* amorphous InGaZnO4 of low density (5.24 g/cm³), O atom (bonded to 1 In and 2 Ga; 2.91 Å from the defect) at an O vacancy holding one H (charge +1; as H on metal; the missing O was bonded to 1 Ga and 2 Zn; nearest metals Ga at 1.9 Å, Zn at 2.1 Å, Zn at 2.2 Å, Zn at 3.0 Å and Ga at 3.0 Å): r²SCAN (remark: such values missed their lab check; a learned potential made the glass; includes a lasting rearrangement of the glass) quadrupole coupling C_Q of ¹⁷O 5.89 MHz, field-gradient asymmetry η 0.26